Ga4NiRh2La (10-10) [R-3m, rhombohedral], film thickness 3.6 Å by r2SCAN+rVV10 → calculated bandgap 0.00 eV
BeSr3N2O [P4/mmm, tetragonal] by LDA → calculated bandgap 0.98 eV